First-principles data

## wurtzite GaN [P6_3mc, hexagonal], S-vacancy pair (S_{N}–v_{Ga}), charge -1, spin 1/2, about C1 symmetry, nucleus: Ga with 4 N at 1.93 to 1.96 Å, 1.93 Å from the atom with the most spin
PBEsol on HSE06 geometries results
quadrupole coupling eQVzz/h of ⁶⁹Ga: 13.2 MHz
net spin on the atom (in its Voronoi cell): -0.003 electrons